Simulation summary

r2SCAN+rVV10 run on tetragonal P4mm BaTiO3(001) ferroelectric capacitor with Pt(001) electrodes under short-circuit boundary conditions, 17 cation layers with TiO2 termination, fcc Pt coherently strained to the film in-plane, ideal abrupt interfaces, single domain, full Hf substitution of the outermost cation plane at the top interface, polarization directed away from the bottom interface (remark: not checked against measurements) finished: P_z(film center)/P_z(bulk) = 104 %
r2SCAN+rVV10 run on a shorted capacitor of polar (Pca21) Hf0.5Zr0.5O2 (111) between Ru(0001) electrodes, 6 cation planes thick, ordered alloy, hcp Ru strained to fit the film, abrupt single-domain model, polarization counted from cubic fluorite, with Zr in place of all the outermost cations at its top interface, polarized toward the top interface (remark: not checked against measurements) finished: P_z(film center)/P_z(bulk) = 111 %
r2SCAN+rVV10 run on Ti(0001)/w-Al0.86B0.14N(0001)/Ti(0001) junction in short circuit, t = 8 cation layers, cation-ordered alloy (minority species in zigzag chains), Ti (hcp) strained to lattice-match the film, monodomain state (remark: not checked against measurements; an electrode reconstructed; an interface reacted) finished: P_z(film center)/P_z(bulk) = 101 %
r2SCAN+rVV10 run on Ru(0001)/w-Al0.67Sc0.33N(0001)/Ru(0001) junction in short circuit, 8 cation planes thick, ordered alloy with zigzag chains of the rarer cation, hcp Ru strained to fit the film, abrupt single-domain model, with 1 N added for each outermost cation at its top interface, polarized toward the top interface (remark: not checked against measurements) finished: P_z(film center)/P_z(bulk) = 103 %
r2SCAN+rVV10 run on tetragonal P4mm KNbO3(001) ferroelectric capacitor with Fe(001) electrodes under short-circuit boundary conditions, t_FE = 17 cation layers, NbO2-terminated, BCC Fe strained to the ferroelectric's lattice, sharp interfaces, single domain (remark: not checked against measurements; carriers spilled into the film in r2SCAN+rVV10, so barriers and fields reflect a pinned band edge, not the interface) finished: P_z(film center)/P_z(bulk) = 61 %
r2SCAN+rVV10 run on polar Pca2_1 Hf0.5Zr0.5O2(001) slab between two RuAl(110) electrodes held at the same potential, 8 cation planes thick, ordered alloy, CsCl-type RuAl strained to fit the film, abrupt single-domain model, polarization counted from cubic fluorite, with 1/2 O added and 1/2 H added for each outermost cation at its top interface, polarized away from the top interface (remark: not checked against measurements) finished: P_z(film center)/P_z(bulk) = 101 %
r2SCAN+rVV10 run on TaN/Al0.86Sc0.14N/TaN stack in short circuit ((0001)-oriented wurtzite film, N-terminated (111) electrodes), single-domain film of 8 cation layers, zigzag-chain ordering of the minority cation, abrupt interfaces, rocksalt TaN coherently strained to the film (remark: not checked against measurements; an electrode reconstructed) finished: P_z(film center)/P_z(bulk) = 99 %
r2SCAN+rVV10 run on a shorted capacitor of polar (Pca21) HfO2 (001) between Ti-ended TiN(111) electrodes, 8 cation planes thick, rock-salt TiN strained to fit the film, abrupt single-domain model, polarization counted from cubic fluorite, with 1/2 O added and 1/2 H added for each outermost cation at its top interface, polarized away from the top interface (remark: not checked against measurements) finished: P_z(film center)/P_z(bulk) = 101 %
r2SCAN+rVV10 run on IrAl/Zn0.67Mg0.33O/IrAl stack in short circuit ((0001)-oriented wurtzite film, Al-terminated (001) electrodes), thickness 8 cation planes, zigzag-chain ordered alloy (minority cation), CsCl-type IrAl electrodes strained to the film's lattice, monodomain (remark: not checked against measurements; the electrode is strained by up to 6.2%; an interface reacted; a band edge is near the Fermi level in r2SCAN+rVV10, so carriers may spill into the film) finished: P_z(film center)/P_z(bulk) = 102 %
r2SCAN+rVV10 run on polar Pca2_1 Hf0.5Zr0.5O2(001) slab between the (110) faces of two tungsten electrodes shorted together, film of 8 cation layers, cation-ordered alloy, lattice-matched bcc W, sharp interfaces and one domain, cubic fluorite as the P = 0 reference, first metal plane of the top electrode made of Ti, P up, toward the top interface (remark: not checked against measurements; a band edge is near the Fermi level in r2SCAN+rVV10, so carriers may spill into the film) finished: P_z(film center)/P_z(bulk) = 79 %